formula & space group & system & method & DOS within ~0.4 eV of EF [states/eV per atom] \\
\hline
Sc2AgNaTe4 & P4/mmm & I_Te defect (next to 2 Ag and 4 Sc), 1 in 16 & AM05 & 0.312 \\